Simulation summary

a-Co77Si13P10 (at.%) was studied in r2SCAN (remark: a learned potential made the glass), where its density equals 7.92 g/cm³.
a-Ni50Co18Si32 (at.%) was studied in r2SCAN (remark: a learned potential made the glass; some cells are partly ordered), where its density equals 7.41 g/cm³.